DFT results

| Formula | Case | Functional | Remark | Highest occupied level relative to that of the wurtzite phase, aligned at the anions [eV] | CBO with respect to the wurtzite phase (anion-aligned, positive if higher than in wurtzite) [eV] |
|---|---|---|---|---|---|
| Nd-substituted AlN in the layered hexagonal phase, kept flat, with Nd at 4.17% cation-site occupancy | fully relaxed Al46Nd2N48 supercell, one special quasi-random structure | HSE06 on r2SCAN+rVV10 geometries | not checked against measurements; 4f levels left out | 1.06 | 0.21 |
| layered hexagonal (held flat) Al0.67Sc0.33N with Ca on 4.17% of the cation sites and Ti on 4.17% of the cation sites | stress-free, one quasi-random Al28Sc16Ti2Ca2N48 cell | HSE06 on r2SCAN+rVV10 geometries | not checked against measurements | 1.01 | -0.49 |
| Nd-substituted GaN in the layered hexagonal phase, kept flat, with Nd at 25% cation-site occupancy | fully relaxed Ga36Nd12N48 supercell, one special quasi-random structure | HSE06 on r2SCAN+rVV10 geometries | not checked against measurements; 4f levels left out | 0.48 | -0.20 |
| rs-Al0.75Sc0.25N with cation-site vacancy fraction 2.08% and N-site vacancy fraction 2.08%, both compensating | fully relaxed Al35Sc12N47 supercell, one special quasi-random structure | HSE06 on r2SCAN+rVV10 geometries | not checked against measurements | 0.07 | 0.09 |